DFT results

DFT (PBEsol) run on trigonal HfN3TiV (P3m1), +1.6% biaxial strain in the (10-10) plane finished: average volume per atom = 9.9 Å³/atom
PBE+D3(BJ) run on LuScCl6 (R3) finished: average volume per atom = 26.8 Å³/atom
DFT (PBEsol) run on SnSi7C8 (P3m1), -1.2% biaxial strain in the (0001) plane finished: average volume per atom = 10.8 Å³/atom
DFT (PBEsol) run on triclinic CSi7Sn2 (P1), +1.2% biaxial strain in the (001) plane (remark: doubtful: it relaxed to a cell whose proportions differ from the given one's by over 8%) finished: average volume per atom = 20.2 Å³/atom
rSCAN run on rhombohedral CHf2N (R-3m) finished: average volume per atom = 11.9 Å³/atom
r²SCAN+D3(BJ) run on rhombohedral GaInS2 (R3m) finished: average volume per atom = 23.7 Å³/atom
MACE-MPA-0 (machine-learned potential) run on LaYTa2O8 (P2) finished: average volume per atom = 13.4 Å³/atom
DFT (PBEsol) run on hexagonal N2NbTa (P-6m2) finished: average volume per atom = 10.4 Å³/atom
vdW-DF-cx run on ZnSnO2 (P4mm) finished: average volume per atom = 16.4 Å³/atom
rev-vdW-DF2 run on trigonal GaGe2SbSe5 (P3m1) finished: average volume per atom = 23.5 Å³/atom
WC run on trigonal NbO6Zr2 (P-3m1), +2.4% biaxial strain in the (0001) plane finished: average volume per atom = 10.8 Å³/atom
DFT (PBEsol) run on monoclinic GeHfSiZr (Pm), +1% biaxial strain in the (001) plane finished: average volume per atom = 17.7 Å³/atom